O vacancy near the amorphous SiO2/amorphous InGaZnO4 interface, 2.2 Å into the amorphous InGaZnO4 from interface 1, total charge 0, reaction: the O vacancy + H2 → 2 H on its cations by DFT (r2SCAN) (remark: one path at one site in one model; may include a change elsewhere in the stack; not checked against measurements) -> energy change from the isolated neutral site and gaseous H2 to the initial state 0.37 eV, saddle-point energy relative to the neutral site and H2 at infinite separation 1.04 eV, final-state energy on the reaction path, measured from the unreacted neutral site and isolated H2 0.31 eV
O vacancy in the interface region of SiO2 on Si(001), model 2, 1.4 Å into the Si from interface 1, total charge 0, reaction: Si-Si + H2 → Si-H + H-Si by r2SCAN+rVV10 (remark: one path at one site in one model; may include a change elsewhere in the stack; the reactants have a lower arrangement; not checked against measurements) -> energy change from the isolated neutral site and gaseous H2 to the initial state 0.01 eV
intact Al–O bond near the amorphous HfO2/amorphous Al2O3 interface, 0.3 Å into the amorphous Al2O3 from interface 2, total charge 0, reaction: among the atoms of Al-O + H2, a step that breaks H-H and forms Hf-H, Hf-H and O-H by r2SCAN+rVV10 (remark: one path at one site in one model; not checked against measurements) -> energy change from the isolated neutral site and gaseous H2 to the initial state 0.45 eV, final-state energy on the reaction path, measured from the unreacted neutral site and isolated H2 1.44 eV
O vacancy near the interface of SiO2 on polar Al0.25Ga0.75N surfaces, 1.0 Å into the amorphous SiO2 from interface 1, the metal face, (0001), of Al0.25Ga0.75N against SiO2, total charge 0, reaction: the O vacancy + H2 → 2 H on its cations by hybrid DFT (HSE06) (remark: one path at one site in one model; the reactants have a lower arrangement; not checked against measurements) -> energy change from the isolated neutral site and gaseous H2 to the initial state 0.60 eV
a regular Hf-O bond near the interface of amorphous HfO2 on amorphous In3GaZn2O8, 1.7 Å into the amorphous HfO2 from interface 2, total charge 0, reaction: Hf-O + H2 → Hf-H + H-O by HISS (remark: one path at one site in one model; not checked against measurements) -> energy change from the isolated neutral site and gaseous H2 to the initial state 0.80 eV, saddle-point energy relative to the neutral site and H2 at infinite separation 2.12 eV, final-state energy on the reaction path, measured from the unreacted neutral site and isolated H2 1.43 eV
O vacancy near the amorphous HfO2/amorphous SiO2 interface, 1.5 Å into the amorphous SiO2 from interface 1, total charge 0, reaction: the O vacancy + H2 → 2 H on its cations by DFT (r2SCAN) (remark: one path at one site in one model; the H2 is bound to the site; not checked against measurements) -> energy change from the isolated neutral site and gaseous H2 to the initial state 0.03 eV, saddle-point energy relative to the neutral site and H2 at infinite separation 0.16 eV, final-state energy on the reaction path, measured from the unreacted neutral site and isolated H2 -0.67 eV
an O vacancy near the interface of SiO2 on the polar faces of 4H-SiC, 5.2 Å into the amorphous SiO2 from interface 1, the Si face, (0001), of 4H-SiC against SiO2, total charge 0, reaction: Si-Si + H2 → Si-H + H-Si by hybrid DFT (HSE06) (remark: one path at one site in one model; not checked against measurements) -> energy change from the isolated neutral site and gaseous H2 to the initial state 0.14 eV, saddle-point energy relative to the neutral site and H2 at infinite separation 2.16 eV, final-state energy on the reaction path, measured from the unreacted neutral site and isolated H2 -1.19 eV
O vacancy near the amorphous Al2O3/amorphous In3GaZn2O8 interface, 1.3 Å into the amorphous In3GaZn2O8 from interface 1, total charge 0, reaction: the O vacancy + H2 → 2 H on its cations by hybrid DFT (HSE06) (remark: one path at one site in one model; an end point may not be fully relaxed; not checked against measurements) -> energy change from the isolated neutral site and gaseous H2 to the initial state 0.35 eV, saddle-point energy relative to the neutral site and H2 at infinite separation 0.97 eV, final-state energy on the reaction path, measured from the unreacted neutral site and isolated H2 -0.45 eV
oxygen vacancy near the a-SiO2/β-Ga2O3(-201) interface, 1.0 Å into the β-Ga2O3 from interface 1, total charge 0, reaction: the O vacancy + H2 → 2 H on its cations by DFT (r2SCAN) (remark: one path at one site in one model; not checked against measurements) -> energy change from the isolated neutral site and gaseous H2 to the initial state 0.06 eV, saddle-point energy relative to the neutral site and H2 at infinite separation 1.80 eV, final-state energy on the reaction path, measured from the unreacted neutral site and isolated H2 -0.13 eV
intact Ga–O bond near the amorphous Al2O3/amorphous InGaZn4O7 interface, 0.3 Å into the amorphous InGaZn4O7 from interface 1, total charge 0, reaction: Ga-O + H2 → Ga-H + H-O by RPBE (remark: one path at one site in one model; an end point may not be fully relaxed; not checked against measurements) -> energy change from the isolated neutral site and gaseous H2 to the initial state 1.59 eV, saddle-point energy relative to the neutral site and H2 at infinite separation 2.41 eV
O vacancy near the amorphous Al2O3/amorphous InGa3Zn2O8 interface, 1.7 Å into the amorphous InGa3Zn2O8 from interface 2, total charge 0, reaction: the O vacancy + H2 → 2 H on its cations by r2SCAN+rVV10 (remark: one path at one site in one model; not checked against measurements) -> energy change from the isolated neutral site and gaseous H2 to the initial state 0.37 eV, final-state energy on the reaction path, measured from the unreacted neutral site and isolated H2 0.26 eV
O vacancy near the interface between amorphous Al2O3 and bixbyite In2O3(001), Al2O3 on top, 4.8 Å into the bixbyite In2O3 from interface 2, total charge 0, reaction: the O vacancy + H2 → 2 H on its cations by RPBE (remark: one path at one site in one model; not checked against measurements) -> energy change from the isolated neutral site and gaseous H2 to the initial state 1.79 eV, saddle-point energy relative to the neutral site and H2 at infinite separation 2.49 eV, final-state energy on the reaction path, measured from the unreacted neutral site and isolated H2 1.29 eV
O vacancy near the amorphous HfO2/amorphous InGaZn4O7 interface, 0.2 Å into the amorphous HfO2 from interface 1, total charge 0, reaction: the O vacancy + H2 → 2 H on its cations by DFT (r2SCAN) (remark: one path at one site in one model; not checked against measurements) -> energy change from the isolated neutral site and gaseous H2 to the initial state 0.51 eV, final-state energy on the reaction path, measured from the unreacted neutral site and isolated H2 -1.03 eV
O vacancy near the amorphous HfO2/amorphous InGaZnO4 interface, 2.0 Å into the amorphous InGaZnO4 from interface 2, total charge 0, reaction: the O vacancy + H2 → 2 H on its cations by DFT (r2SCAN) (remark: one path at one site in one model; not checked against measurements) -> energy change from the isolated neutral site and gaseous H2 to the initial state 0.65 eV, saddle-point energy relative to the neutral site and H2 at infinite separation 1.43 eV, final-state energy on the reaction path, measured from the unreacted neutral site and isolated H2 0.34 eV
O vacancy near the amorphous La2O3/amorphous SiO2 interface, 0.5 Å into the amorphous La2O3 from interface 1, total charge 0, reaction: the O vacancy + H2 → 2 H on its cations by DFT (r2SCAN) (remark: one path at one site in one model; not checked against measurements) -> energy change from the isolated neutral site and gaseous H2 to the initial state 0.42 eV, saddle-point energy relative to the neutral site and H2 at infinite separation 0.54 eV, final-state energy on the reaction path, measured from the unreacted neutral site and isolated H2 -0.50 eV
intact Al–O bond near the amorphous ZrO2/amorphous Al2O3 interface, 1.0 Å into the amorphous Al2O3 from interface 1, total charge 0, reaction: Al-O + H2 → Al-H + H-O by hybrid DFT (HSE06) (remark: one path at one site in one model; not checked against measurements) -> energy change from the isolated neutral site and gaseous H2 to the initial state 1.85 eV, saddle-point energy relative to the neutral site and H2 at infinite separation 2.13 eV, final-state energy on the reaction path, measured from the unreacted neutral site and isolated H2 1.76 eV
O vacancy near the amorphous HfO2/amorphous InGa3Zn2O8 interface, 1.0 Å into the amorphous HfO2 from interface 1, total charge 0, reaction: the O vacancy + H2 → 2 H on its cations by HISS (remark: one path at one site in one model; the H2 is bound to the site; an end point may not be fully relaxed; the reactants have a lower arrangement; not checked against measurements) -> energy change from the isolated neutral site and gaseous H2 to the initial state 0.02 eV
a regular In-O bond near the interface of amorphous Al2O3 on amorphous InGaZnO4, 3.3 Å into the amorphous InGaZnO4 from interface 2, total charge 0, reaction: In-O + H2 → In-H + H-O by HISS (remark: one path at one site in one model; may include a change elsewhere in the stack; not checked against measurements) -> energy change from the isolated neutral site and gaseous H2 to the initial state 0.31 eV, saddle-point energy relative to the neutral site and H2 at infinite separation 1.36 eV
O vacancy near the interface of SiO2 on Si0.75Ge0.25(001) strained to Si, 0.1 Å into the amorphous SiO2 from interface 1, total charge 0, reaction: Si-Si + H2 → Si-H + H-Si by hybrid DFT (HSE06) (remark: one path at one site in one model; not checked against measurements) -> energy change from the isolated neutral site and gaseous H2 to the initial state 0.33 eV, saddle-point energy relative to the neutral site and H2 at infinite separation 2.47 eV, final-state energy on the reaction path, measured from the unreacted neutral site and isolated H2 -0.30 eV
a regular Si-N bond near the interface of Si3N4 on Si(001), 0.5 Å into the Si from interface 1, total charge 0, reaction: Si-N + H2 → Si-H + H-N by hybrid DFT (HSE06) (remark: one path at one site in one model; not checked against measurements) -> energy change from the isolated neutral site and gaseous H2 to the initial state 0.27 eV, saddle-point energy relative to the neutral site and H2 at infinite separation 1.72 eV, final-state energy on the reaction path, measured from the unreacted neutral site and isolated H2 0.10 eV
a regular Hf-O bond near the interface of amorphous HfO2 on amorphous In2O3, 2.0 Å into the amorphous HfO2 from interface 1, total charge 0, reaction: Hf-O + H2 → Hf-H + H-O by hybrid DFT (HSE06) (remark: one path at one site in one model; an end point may not be fully relaxed; not checked against measurements) -> energy change from the isolated neutral site and gaseous H2 to the initial state 0.58 eV
regular Si-O bond near the interface of HfO2/SiO2 on Si0.75Ge0.25(001) strained to Si, 0.5 Å into the amorphous SiO2 from interface 1, the upper (001) face of Si0.75Ge0.25 against SiO2, total charge 0, reaction: Si-O + H2 → Si-H + H-O by DFT (r2SCAN) (remark: one path at one site in one model; may include a change elsewhere in the stack; the reactants have a lower arrangement; not checked against measurements) -> energy change from the isolated neutral site and gaseous H2 to the initial state 0.09 eV
an O vacancy near the interface of Si4O5N2 on Si(001), 4.7 Å into the amorphous Si4O5N2 from interface 1, total charge 0, reaction: among the atoms of Si-Si + H2, a step that breaks H-H and forms Si-H and Si-H by DFT (r2SCAN) (remark: one path at one site in one model; may include a change elsewhere in the stack; not checked against measurements) -> energy change from the isolated neutral site and gaseous H2 to the initial state 0.11 eV, final-state energy on the reaction path, measured from the unreacted neutral site and isolated H2 -2.53 eV
an O vacancy near the interface of GeO2 on Ge(001), 1.9 Å into the amorphous GeO2 from interface 1, total charge 0, reaction: Ge-Ge + H2 → Ge-H + H-Ge by HISS (remark: one path at one site in one model; may include a change elsewhere in the stack; not checked against measurements) -> energy change from the isolated neutral site and gaseous H2 to the initial state 0.18 eV, saddle-point energy relative to the neutral site and H2 at infinite separation 2.74 eV, final-state energy on the reaction path, measured from the unreacted neutral site and isolated H2 0.54 eV